{"formula": "MoWBC2", "sg": "Imm2", "case": "1 + 1 superlattice", "xc": "DFT-r2SCAN", "E_f [eV atom⁻¹]": 0.32}
{"formula": "SrZnIn2Pb", "sg": "I4mm, no. 107", "xc": "DFT-HSE06", "remark": "doubtful: it includes the strain energy of another functional's geometry", "E_f [eV atom⁻¹]": -0.29}
{"formula": "Ti2W2C3", "sg": "C2/m", "xc": "PET-MAD-S 1.6 (machine-learned potential)", "E_f [eV atom⁻¹]": -0.64}
{"formula": "CuInSeS", "sg": "Pmm2, no. 25", "case": "(1+1) SL", "xc": "BEEF-vdW", "E_f [eV atom⁻¹]": -0.48}
{"formula": "Mo2AsP", "sg": "Pmm2, no. 25", "case": "(4+4) SL", "xc": "DFT-PBEsol", "E_f [eV atom⁻¹]": -0.51}
{"formula": "HfTiC", "sg": "R3m, no. 160", "case": "(1+1) SL", "xc": "MS-PBEl", "remark": "doubtful: it includes the strain energy of another functional's geometry", "E_f [eV atom⁻¹]": -0.68}
{"formula": "ZrTiPt2Ni2Cd2", "sg": "P-4m2, no. 115", "case": "(1+1) SL", "xc": "AM05", "remark": "doubtful: it includes the strain energy of another functional's geometry", "E_f [eV atom⁻¹]": -0.46}
{"formula": "fergusonite LuNbO4", "sg": "C2/c", "xc": "DFT-PBEsol", "E_f [eV atom⁻¹]": -3.20}
{"formula": "Sc2Pt2Pd2ZnCd", "sg": "P-4m2, no. 115", "case": "(2+2) SL", "xc": "MACE-MPA-0 (machine-learned potential)", "E_f [eV atom⁻¹]": -0.86}
{"formula": "Ca2ZnCdP2", "sg": "Cm", "case": "1 + 1 superlattice", "xc": "vdW-DF3-opt1", "remark": "doubtful: it includes the strain energy of another functional's geometry", "E_f [eV atom⁻¹]": -0.77}
{"formula": "WV4", "sg": "I4/m, no. 87", "xc": "MS2", "remark": "doubtful: it includes the strain energy of another functional's geometry", "E_f [eV atom⁻¹]": -0.04}
{"formula": "SrPb2", "sg": "P-3m1, no. 164", "xc": "MS2", "remark": "doubtful: it includes the strain energy of another functional's geometry", "E_f [eV atom⁻¹]": -0.42}
{"formula": "Ti2CO", "sg": "P4/mmm, no. 123", "xc": "DFT-PBEsol", "E_f [eV atom⁻¹]": -1.82}
{"formula": "Y2Fe2In", "sg": "Cmmm", "xc": "PET-OMat-S (machine-learned potential)", "E_f [eV atom⁻¹]": -0.21}
{"formula": "Cs5KAs2", "sg": "P-6m2, no. 187", "xc": "DFT-r2SCAN", "E_f [eV atom⁻¹]": -0.42}
{"formula": "La2Ir2AlGa2", "sg": "Cm, no. 8", "xc": "MACE-MPA-0 (machine-learned potential)", "E_f [eV atom⁻¹]": -0.75}